Q: What does r2SCAN meta-GGA give for brownmillerite Sr2In2O5 (Ima2)?
A: The distance to the next valence band is 0.68 eV.

Task: estimate the r2SCAN meta-GGA result for AlF$_{6}$FrMg (Imma).
Answer: distance to the next valence band 0.00 eV

Q: What does r2SCAN+rVV10 give for C$_{12}$H$_{32}$Au$_{2}$Cl$_{8}$N$_{2}$O$_{6}$ (P-1)?
A: The distance to the next valence band is 0.07 eV.

Q: What does r2SCAN+rVV10 give for KNaZnCl4 (P21/m)?
A: The distance to the next valence band is 0.08 eV.

Q: What does r2SCAN meta-GGA give for KO$_{3}$RbTi (P2$_{1}$/m)?
A: The distance to the next valence band is 0.00 eV.

Q: What does r2SCAN+rVV10 give for C$_{26}$H$_{32}$CaN$_{2}$O$_{14}$P$_{2}$ (P-1)?
A: The distance to the next valence band is 0.00 eV.

Q: What does r2SCAN+rVV10 give for Na2TlAgBr6 (R3)?
A: The distance to the next valence band is 0.00 eV.

Task: estimate the r2SCAN meta-GGA result for ordered ZnGeAs$_{0.5}$P$_{1.5}$ (C2).
Answer: distance to the next valence band 0.01 eV

Q: What does r2SCAN meta-GGA give for Ca3Sn2O7 (Cmcm)?
A: The distance to the next valence band is 0.02 eV.

Task: estimate the r2SCAN+rVV10 result for C$_{8}$H$_{12}$NO$_{5}$PS$_{2}$ (P2$_{1}$/m).
Answer: distance to the next valence band 0.00 eV

Q: What does r2SCAN meta-GGA give for CdF$_{5}$K$_{2}$Rb (Immm)?
A: The distance to the next valence band is 0.09 eV.

Task: estimate the r2SCAN+rVV10 result for C$_{8}$H$_{13}$F$_{2}$N$_{3}$O$_{3}$S (P2$_{1}$).
Answer: distance to the next valence band 0.00 eV

Task: estimate the r2SCAN meta-GGA result for As$_{2}$O$_{8}$SrTi (P-3).
Answer: distance to the next valence band 0.36 eV

Task: estimate the r2SCAN+rVV10 result for ordered KCuSe$_{0.5}$S$_{0.5}$ (Amm2).
Answer: distance to the next valence band 0.16 eV

Task: estimate the r2SCAN+rVV10 result for C$_{6}$H$_{6}$LaNO$_{8}$S (P-1).
Answer: distance to the next valence band 0.06 eV

Q: What does r2SCAN meta-GGA give for Ca$_{2}$N$_{3}$V (Cmce)?
A: The distance to the next valence band is 0.19 eV.